{"formula": "HoY3Fe4Ge8O28", "sg": "P1", "xc": "DFT (PBEsol)", "remark": "4f moments left out", "magnetization M [μB/atom]": 0.00}
{"formula": "Ti3MoGa2", "sg": "Cmmm", "xc": "r2SCAN meta-GGA", "D_calc [g cm⁻³]": 6.72, "energy relative to the most stable decomposition products [meV atom⁻¹]": -28, "cohesion energy [eV/atom]": 4.70, "DOS(E_F) [per eV per atom]": 0.29}
{"formula": "rutile tantalum dioxide", "xc": "r2SCAN meta-GGA", "elongation of the Wulff polyhedron": 1, "flatness of the crystal's equilibrium form": 1.129, "weighted surface energy of the Wulff shape [J/m^2]": 1.30, "energy of formation of a 5 nm nanocrystal [eV/atom]": -2.689, "degree of sphericity of the equilibrium crystal habit": 0.97}
{"formula": "chromium niobate", "sg": "Pbcn", "xc": "r2SCAN meta-GGA", "average volume per atom [A^3/atom]": 10.6}
{"formula": "NbIrSi", "sg": "Pnma", "case": "(210) facet", "xc": "the study of adsorption in HSE06 (starting from r2SCAN's structures)", "HSE06 adsorption energy of CO [eV]": -2.048}
{"formula": "CdInPS", "sg": "R3m", "xc": "the study of doping limits (r2SCAN+rVV10, against HSE06's band edges)", "n-type Fermi-level pinning position below the conduction band edge [eV]": -0.37, "E_pin(p-type) − E_VBM [eV]": 0.45}
{"formula": "ZnIn2SnP4", "sg": "I-42m", "xc": "r2SCAN meta-GGA", "D_calc [g cm⁻³]": 4.62, "energy relative to the most stable decomposition products [meV atom⁻¹]": 8, "cohesion energy [eV/atom]": 3.20}
{"formula": "Co4Ni", "sg": "I4/m", "xc": "r2SCAN meta-GGA", "D_calc [g cm⁻³]": 9.14, "energy relative to the most stable decomposition products [meV atom⁻¹]": 27, "cohesion energy [eV/atom]": 4.70, "DOS(E_F) [per eV per atom]": 0.90}
{"formula": "Ba2SnSb3", "sg": "Pm", "case": "(11-1) surface", "xc": "r2SCAN+rVV10", "surface energy γ [J/m^2]": 0.50}
{"formula": "ordered GeTe0.25S0.75", "sg": "P-1", "xc": "r2SCAN+D4", "bulk modulus K [GPa]": 25}
{"formula": "Fe2Co2Ge", "sg": "R-3m", "case": "(01-18) surface", "xc": "r2SCAN meta-GGA", "work function φ [eV]": 4.40}
{"formula": "Cu2Sb-type manganese aluminum germanide", "xc": "r2SCAN meta-GGA", "shear modulus G [GPa]": 72, "Young modulus [GPa]": 177}
{"formula": "ZnIn2SnO6", "sg": "R3", "xc": "an optimally tuned hybrid with spin-orbit coupling", "computed E_gap [eV]": 3.53}
{"formula": "MgCdTe2", "sg": "R3m", "xc": "r2SCAN+rVV10", "formation energy from the elements [eV/atom]": -0.77}
{"formula": "dizirconium carbide", "sg": "R-3m", "case": "(10-14) facet", "xc": "r2SCAN meta-GGA", "work function φ [eV]": 3.56}
{"formula": "olivine-type Mg2SiS4", "sg": "Pnma", "xc": "r2SCAN+rVV10", "magnetization M [μB/atom]": 0.00}
{"formula": "ordered BeTe0.5Se0.5", "sg": "I-42d", "xc": "r2SCAN meta-GGA", "D_calc [g cm⁻³]": 4.71, "energy relative to the most stable decomposition products [meV atom⁻¹]": 28, "cohesion energy [eV/atom]": 3.77}
{"formula": "RaSr7Al12O24Se2", "sg": "R3m", "xc": "r2SCAN meta-GGA", "shear modulus G [GPa]": 35, "Young modulus [GPa]": 92}
{"formula": "1T-germanium diiodide", "xc": "the RPA on parting layers (on PBEsol's orbitals, with r2SCAN+U+rVV10's spacing and relaxation)", "ACFDT-RPA exfoliation energy E_exf [meV/Å^2]": 12.6}
{"formula": "CdZn4Se4S", "sg": "Imm2", "case": "As on S's site", "xc": "the study of a defect (r2SCAN, against HSE06's band edges, with one trapped carrier's self-interaction removed)", "E_form (mid-gap Fermi level, growth conditions favoring the defect) [eV]": 0.74}
{"formula": "Na2Zn2Se3", "sg": "C2/c", "xc": "r2SCAN meta-GGA", "hydrogenic donor binding energy [meV]": 30.2, "effective donor Bohr radius a_D [angstrom]": 23.7, "static dielectric constant for point-charge screening": 10.1}
{"formula": "Cu2HgSiSe3S", "sg": "Pmn2_1", "xc": "r2SCAN meta-GGA", "average volume per atom [A^3/atom]": 21.7}
{"formula": "Cu3Ga", "sg": "P63/mmc", "case": "(10-10) surface", "xc": "r2SCAN meta-GGA", "remark": "on (10−10), O next to Cu and Ga, H to Cu", "adsorption energy ΔE_ads of H2O dissociated into neighboring fragments, calculated with r2SCAN [eV]": -0.42}
{"formula": "NaMnSi2O6", "sg": "C2/c", "xc": "HSE06 hybrid DFT", "remark": "the magnetic order is undecided", "maximum on-site magnetic moment [Bohr magnetons]": 3.31, "J_s [T]": 0.44, "energy of the lowest non-ferromagnetic order relative to the ferromagnetic state [meV per magnetic atom]": 0.0}